Calculations on Zr₄MgC₃ (space group P6₃/mmc) with r²SCAN yield a net magnetization of 0.00 μ_B/atom.
Calculations on cesium magnesium fluoride (CsMgF₃) (space group Pm3̄m) with r²SCAN yield a net magnetization of 0.00 μ_B/atom.